According to ωB97M-V/C-PCM//B3LYP-D4, the aqueous reaction in which H₂O₂ oxidizes the germanium cluster model GeH(GeH₃)₂-H at its Ge–H bond (4 additional explicit water molecules, 1 M etchant, single-step oxidation) (remark: this method missed its lab check; B3LYP-D4 and ωB97M-V disagree, so the saddle may be misplaced; probably too high, as this functional overestimates saddles with a long O-O bond; ωB97M-V's barriers for Ge and SiGe are far above those from measured etch rates) has a Gibbs energy barrier at 25 °C (largest rise from the reactants or any minimum reached first) of 165.5 kJ/mol and a log10 of the Eyring rate per bond in s⁻¹ (25 °C, 1 mol/L of etchant) of -16.2.
At the LC-ωPBE-D3(BJ)/SMD//B3LYP-D4 level, the aqueous cleavage of the Si-Br bond of Si(SiH3)3-Br (a cluster model of silicon after a halogen's etch) by acid hydrolysis with H3O⁺ (3 further explicit waters, etchant at 1 mol/L, associative path) (remark: this method missed its lab check; rough, as its top isn't a saddle; probably too high, as the hydronium must stay beside the bond) shows a Gibbs energy barrier at 25 °C (largest rise from the reactants or any minimum reached first) of 92.4 kJ/mol and a log10 of the Eyring rate per bond in s⁻¹ (25 °C, 1 mol/L of etchant) of -3.4.
According to r2SCAN-D4/SMD//B3LYP-D4, the reaction of the F⁻ anion with Ga(OH)₂(H₂O)–NHGa(OH)₂(H₂O) (model compound for GaN) that cleaves the Ga–N linkage in water (3 additional explicit waters, etchant concentration 1 mol/L, via initial coordination of the entering group to the metal) (remark: this method missed its lab check; the metal has fewer neighbors than in many solids, so may react far more easily than its film; the metal may hold too few waters; ωB97M-V's barriers on metals are below measured ones; forms with a further bridge, which can be much lower, were left out) has a Gibbs energy barrier at 25 °C (largest rise from the reactants or any minimum reached first) of 49.9 kJ/mol and a log10 of the Eyring rate per bond in s⁻¹ (25 °C, 1 mol/L of etchant) of 4.0.
According to DLPNO-CCSD(T)/CBS//B3LYP-D4 plus ωB97M-V/SMD solvation, the reaction of the F⁻ anion with SiHF₂–GeH₃ (model compound for SiGe) that cleaves the Si–Ge linkage in water (plus 3 explicit H2O, etchant conc. 1 M, proceeding associatively) (remark: this method missed its lab check; ωB97M-V's barriers for Ge and SiGe are far above those from measured etch rates) has a Gibbs energy barrier at 25 °C (largest rise from the reactants or any minimum reached first) of 49.3 kJ/mol and a log10 of the Eyring rate per bond in s⁻¹ (25 °C, 1 mol/L of etchant) of 4.1.
At the PBE0-D3(BJ)/SMD//B3LYP-D4 level, the reaction of the F⁻ anion with GeH(OH)₂–SiH₃ (model compound for SiGe) that cleaves the Ge–Si linkage in water (microsolvated by 3 extra waters, 1 mol/L etchant, direct reaction without forming an adduct, not the most favorable path found) (remark: this method missed its lab check; ωB97M-V's barriers for Ge and SiGe are far above those from measured etch rates) shows a Gibbs energy barrier at 25 °C (largest rise from the reactants or any minimum reached first) of 132.5 kJ/mol.
At the PBE0-D3(BJ)/SMD//B3LYP-D4 level, Si–Si bond cleavage in the SiGe cluster model SiH(GeH₃)₂-SiH₃ by F⁻ in aqueous solution (plus 3 explicit H2O, etchant conc. 1 M, proceeding associatively) (remark: this method missed its lab check) shows a Gibbs energy barrier at 25 °C (largest rise from the reactants or any minimum reached first) of 122.5 kJ/mol and a log10 of the Eyring rate per bond in s⁻¹ (25 °C, 1 mol/L of etchant) of -8.7.
According to ωB97M-V/C-PCM//B3LYP-D4, the aqueous oxidation of the Si-Ge bond of Si(OH)3-GeH3 (a cluster model of SiGe) by peracetic acid (3 further explicit waters, etchant at 1 mol/L, multistep oxidation) (remark: this method missed its lab check; ωB97M-V's barriers for Ge and SiGe are far above those from measured etch rates) has a Gibbs energy barrier at 25 °C (largest rise from the reactants or any minimum reached first) of 102.0 kJ/mol and a log10 of the Eyring rate per bond in s⁻¹ (25 °C, 1 mol/L of etchant) of -5.1.
At the ωB97M-V/C-PCM//B3LYP-D4 level, the aqueous cleavage of the Si-F bond of Si(SiH3)3-F (a cluster model of silicon after a halogen's etch) by water (helped by NH4⁺) (3 more waters included explicitly, 1 mol dm⁻³ etchant, proceeds directly with no adduct) (remark: this method missed its lab check) shows a Gibbs energy barrier at 25 °C (largest rise from the reactants or any minimum reached first) of 96.4 kJ/mol and a log10 of the Eyring rate per bond in s⁻¹ (25 °C, 1 mol/L of etchant) of -4.1.
According to ωB97M-V/C-PCM//B3LYP-D4, the aqueous cleavage of the Si-N bond of Si(OH)3-NHSiF3 (a cluster model of silicon nitride) by HF with H3O⁺ (3 further explicit waters, etchant at 1 mol/L, its parts already together, associative path) (remark: this method missed its lab check; ωB97M-V's Si-N barriers are far below those from measured etch rates) has a Gibbs energy barrier at 25 °C (largest rise from the reactants or any minimum reached first) of 64.6 kJ/mol and a log10 of the Eyring rate per bond in s⁻¹ (25 °C, 1 mol/L of preassociated etchant) of 1.5.
At the ωB97M-V/C-PCM//B3LYP-D4 level, the aqueous cleavage of the Zr-N bond of ZrF3-NHZr(OH)3 (a cluster model of the oxidised surface of a nitride of Zr) by F⁻ (3 further explicit waters, etchant at 1 mol/L, a path on which the metal first binds the new group) (remark: this method missed its lab check; the metal has fewer neighbors than in many solids, so may react far more easily than its film; the metal may hold too few waters; ωB97M-V's barriers on metals are below measured ones; forms with a further bridge, which can be much lower, were left out) shows a Gibbs energy barrier at 25 °C (largest rise from the reactants or any minimum reached first) of 103.8 kJ/mol and a log10 of the Eyring rate per bond in s⁻¹ (25 °C, 1 mol/L of etchant) of -5.4.
According to ωB97M-V/SMD//B3LYP-D4, the Si–N bond-breaking reaction between OH⁻ and a cluster mimicking silicon nitride (Si(NH₂)₂F-NHSiH₃) under aqueous conditions (1 further explicit water, etchant at 1 mol/L, associative path) (remark: this method missed its lab check; with so few waters the separated reactants lie too high, so the etchant seems too reactive; ωB97M-V's Si-N barriers are far below those from measured etch rates) has a Gibbs energy barrier at 25 °C (largest rise from the reactants or any minimum reached first) of 42.2 kJ/mol and a log10 of the Eyring rate per bond in s⁻¹ (25 °C, 1 mol/L of etchant) of 5.4.
At the r2SCAN-D4/SMD//B3LYP-D4 level, HF-mediated Ge–O bond scission in the GeO₂ model cluster Ge(OH)₂F-OGe(OH)₃ in water (plus 3 explicit H2O, etchant conc. 1 M, proceeding associatively) (remark: this method missed its lab check) shows a Gibbs energy barrier at 25 °C (largest rise from the reactants or any minimum reached first) of 22.1 kJ/mol and a log10 of the Eyring rate per bond in s⁻¹ (25 °C, 1 mol/L of etchant) of 8.9.
According to LC-ωPBE-D3(BJ)/SMD//B3LYP-D4, HF-mediated Y–O bond scission in the Y₂O₃ model cluster YF₂(H₂O)-OY(OH)₂(H₂O) in water (3 additional explicit waters, etchant concentration 1 mol/L, via initial coordination of the entering group to the metal) (remark: this method missed its lab check; the metal has fewer neighbors than in many solids, so may react far more easily than its film; the metal may hold too few waters; ωB97M-V's barriers on metals are below measured ones; forms with a further bridge, which can be much lower, were left out) has a Gibbs energy barrier at 25 °C (largest rise from the reactants or any minimum reached first) of 42.4 kJ/mol and a log10 of the Eyring rate per bond in s⁻¹ (25 °C, 1 mol/L of etchant) of 5.4.
According to PBE0-D3(BJ)/SMD//B3LYP-D4, the aqueous cleavage of the Si-O bond of Si(CH3)3-OSi(OH)3 (a cluster model of a silylated oxide or low-k film) by F⁻ (plus 3 explicit H2O, etchant conc. 1 M, proceeding associatively) (remark: this method missed its lab check) has a Gibbs energy barrier at 25 °C (largest rise from the reactants or any minimum reached first) of 97.6 kJ/mol and a log10 of the Eyring rate per bond in s⁻¹ (25 °C, 1 mol/L of etchant) of -4.3.
According to ωB97M-V/SMD//B3LYP-D4, the aqueous cleavage of the Si-O bond of SiH2(SiH3)-OH (a cluster model of silicon) by HF2⁻ (plus 3 explicit H2O, etchant conc. 1 M, proceeding associatively) (remark: this method missed its lab check) has a Gibbs energy barrier at 25 °C (largest rise from the reactants or any minimum reached first) of 54.7 kJ/mol, a log10 of the Eyring rate per bond in s⁻¹ (25 °C, 1 mol/L of etchant) of 3.2 and a log10 of the second-order Eyring rate constant per bond in L mol⁻¹ s⁻¹ (25 °C, dilute limit) of 3.2.
According to DLPNO-CCSD(T)/CBS//B3LYP-D4 plus ωB97M-V/SMD solvation, Si–Si bond rupture in aqueous medium with F⁻ as the etching species (silicon represented by the cluster SiH₂(OH)–SiF₃) (plus 3 explicit H2O, etchant conc. 1 M, proceeding associatively) (remark: this method missed its lab check) has a Gibbs energy barrier at 25 °C (largest rise from the reactants or any minimum reached first) of 36.5 kJ/mol and a log10 of the Eyring rate per bond in s⁻¹ (25 °C, 1 mol/L of etchant) of 6.4.